Zn2HfO4 (Imma, no. 74); GW (G0W0 from PBE); computed largest energy gap near the Fermi level: 3.701 eV; computed electronic gap between occupied and empty levels: 3.701 eV
(11-20)-oriented Rh3NiAl6 surface (P3m1, no. 156), 8.2 Å film; hybrid DFT (HSE06) (remark: doubtful); density of electronic states g(E) within roughly 0.2 eV on either side of the Fermi level: 0.403 states/eV per atom
MgTiNb2O8 (C2), Ge substituting for Nb (8-fold site), 1 in 4; LDA+U; total spin magnetic moment of the cell: 0.998 Bohr magnetons; largest on-site spin moment: 0.165 Bohr magnetons
ordered Ir2Te0.75S2.25 (P1, no. 1); PET-OMAD-S+D3(BJ) (machine-learned potential); incompressibility: 179 GPa
MoInF6 (R-3, no. 148); DFT (PBEsol); largest on-site spin moment: 1.912 Bohr magnetons
AuAg4Ga (Amm2), Sn substituting for Ga, 1 in 6; DFT (r2SCAN); ΔE_sub: 0.26 eV
Cd3B2O6 (P-1), neutral O vacancy (site 2 of 6), 44-atom cell; hybrid DFT (HSE06); computed largest energy gap near the Fermi level: 2.665 eV; computed electronic gap between occupied and empty levels: 2.665 eV
ZrTiCo2Ni12 (I4/mmm, no. 139); DFT (PBEsol); ΔEf: -0.18 eV per atom
Sr2SnO4 (P42/ncm, no. 138), substitutional Bi on the Sn site, 1 in 4; HISS (remark: doubtful); total spin magnetic moment of the cell: 0.500 Bohr magnetons; largest on-site spin moment: 0.102 Bohr magnetons
ScMn3Ni6Cu6 (R3, no. 146); PET-OMat-S (machine-learned potential); ΔEf: -0.04 eV per atom
TaMo4S6Se4 (Cm, no. 8), substitutional P on the Se site (site 2 of 4), 1 in 8; PET-OMat-S (machine-learned potential) (remark: doubtful: it includes the strain energy of another functional's geometry); ΔE_sub: 1.09 eV
TaMoN (P4/nmm, no. 129), substitutional As on the N site, 25% As; HISS+SOC; density of electronic states g(E) within roughly 0.4 eV on either side of the Fermi level: 0.286 states/eV per atom